crystal & space group & case & theory & remark & result & measured \\
\hline
ordered Hf$_{0.5}$Ti$_{0.5}$O$_{2}$ & I-4m2 & -0.8% (001) biaxial strain & PBE & - & softest optical mode frequency at q = 0 (negative if unstable) -98.53 cm-1 & - \\
TiSi$_{3}$O$_{8}$ & Cmmm & - & PET-OMat-S (machine-learned potential) & - & softest optical mode frequency at q = 0 (negative if unstable) 123.3 cm-1 & - \\
β-PbO2 & P42/mnm & - & r2SCAN & - & softest optical mode frequency at q = 0 (negative if unstable) 46.44 cm-1 & - \\
Al$_{2}$Ru & I4/mmm & 12 GPa & PBE & - & softest optical mode frequency at q = 0 (negative if unstable) 279.5 cm-1 & - \\
rock-salt zirconium(IV) carbide & - & ε_[001] = +1.5%, uniaxial & PBE & - & softest optical mode frequency at q = 0 (negative if unstable) 374.4 cm-1 & - \\
Mo$_{3}$TiN$_{4}$ & C2/m & - & PET-OMAD-S (machine-learned potential) & - & softest optical mode frequency at q = 0 (negative if unstable) 172.4 cm-1 & - \\
ordered Na$_{0.5}$Li$_{0.5}$TaO$_{3}$ & Fm-3m & - & PBEsol & - & softest optical mode frequency at q = 0 (negative if unstable) -201.5 cm-1; mean high-frequency relative permittivity 5.281; orientationally averaged refractive index in the long-wavelength limit 2.298; Δn (n$_{e}$ − n$_{o}$) 0.000 & - \\
CsBiF6 & R-3 & -0.5% biaxial strain in the (0001) plane & PBE & - & softest optical mode frequency at q = 0 (negative if unstable) 48.86 cm-1; mean high-frequency relative permittivity 2.210; orientationally averaged refractive index in the long-wavelength limit 1.486; Δn (n$_{e}$ − n$_{o}$) 0.008 & - \\
hafnium germanate (HfGeO$_{4}$) & I-4m2 & - & PET-OMat-S (machine-learned potential) & - & softest optical mode frequency at q = 0 (negative if unstable) 134.4 cm-1 & - \\
Al$_{2}$LuLaO$_{6}$ & I-42m & - & PBE & - & softest optical mode frequency at q = 0 (negative if unstable) -152.7 cm-1 & - \\
RuFeTe2Se2 & No. 10 & - & revPBE & doubtful & softest optical mode frequency at q = 0 (negative if unstable) 106.6 cm-1 & - \\
GaCr$_{2}$ & I4/mmm & - & SevenNet-l3i5 (machine-learned potential) & - & softest optical mode frequency at q = 0 (negative if unstable) 105.2 cm-1 & - \\
Pb4SnS5 & Immm & - & PET-OMAD-S (machine-learned potential) & - & softest optical mode frequency at q = 0 (negative if unstable) -70.27 cm-1 & - \\
matlockite-type bismuthyl chloride & - & ε_[001] = +2%, uniaxial & PBE+D3(BJ) & - & softest optical mode frequency at q = 0 (negative if unstable) 69.24 cm-1; mean high-frequency relative permittivity 6.033; orientationally averaged refractive index in the long-wavelength limit 2.456; Δn (n$_{e}$ − n$_{o}$) -0.310 & unstrained BiOCl (bismoclite, P4/nmm): size of the birefringence = 0.03 (at 589 nm); unstrained BiOCl (tetragonal, E0_1 type, P4/nmm): refractive index = 2.15 (at 589 nm) \\
Ga2AlN3 & I-4m2 & +4.5% shear strain between [100] and [001] & PBEsol & - & softest optical mode frequency at q = 0 (negative if unstable) 172.4 cm-1; mean high-frequency relative permittivity 5.431; orientationally averaged refractive index in the long-wavelength limit 2.331 & - \\
wurtzite beryllium monoxide & P6$_{3}$mc & uniaxial [0001] strain of +1.6%, laterally clamped & PBEsol & - & softest optical mode frequency at q = 0 (negative if unstable) 319.6 cm-1; mean high-frequency relative permittivity 3.131 & unstrained BeO (wurtzite, P63mc): electronic permittivity = 2.95 \\